DFT results

| Compound | Case | Functional | Remark | net charge on the attacked Ta by Bader partitioning [e] | QTAIM charge of the leaving O atom [e] | AIM charge on the nitrogen atom from the reactant molecule [e] | net Bader charge on the transferring H [e] |
|---|---|---|---|---|---|---|---|
| amorphous-phase Ta2O5 | reaction Ta-O + NH3 → Ta-NH2 + H-O of one molecule with one Ta-O bond, TS for attack on Ta at one typical site: 2.13 Å bond, Ta with 6 O neighbors, leaving O with 3 Ta neighbors, angles to the bond 98° and 147° | r²SCAN+rVV10 | a learned potential made the glass; the attacked bond doesn't fully break | 2.88 | -1.32 | -1.32 | 0.62 |